DFT results

Formula & Space group & Case & Method & Remark & Magnetic moment per atom [μ_B/atom] \\
\hline
CdMn2Te3 & P3m1 & ε_[0001] = +2%, uniaxial & DFT-r2SCAN & - & 0.00 \\
LaFe5 & P6/mmm & - & DFT-PBEsol & - & 1.60 \\
VSe & P63/mmc & - & SCAN & not the ground state & 1.42 \\
CuFe4AlSe8 & F-43m & in the CuCo4AlSe8 lattice & DFT (LDA) & - & 0.29 \\
Fe4Co5Pt & Cmmm & - & DFT (LDA) & doubtful & 0.68 \\
B2 NiMn & - & - & WC & - & 2.16 \\
NiTe & P63/mmc & in the PdTe lattice & DFT-PBE & - & 0.00 \\
FePt3Ni2 & Pmmm & - & WC & - & 0.91 \\
Fe3AlC & Pm-3m & in the Ti3AlC lattice & DFT-PBE & - & 1.33 \\
Mo2ReS6 & P3m1 & pressurized to 1.5 GPa & PBE+D3(BJ) & doubtful & 0.00 \\
Li2CuW2O8 & P-1 & ε_[100] = +3%, uniaxial & DFT (LDA) & - & 0.08 \\
Fe2Co4TlGa & R-3m & - & DFT-PBEsol & - & 1.28 \\
NiFeCr4S8 & F-43m & - & DFT-PBE & not the ground state; doubtful & 0.88 \\
Tl3CoMnO8 & P21/m & - & DFT-r2SCAN & - & 0.01 \\
MnCl2 & C2/m & ε_biax = -1% in the (001) plane & rev-vdW-DF2 & - & 0.00 \\
TiTa3Co8 & P-4m2 & - & DFT-r2SCAN & doubtful & 0.91 \\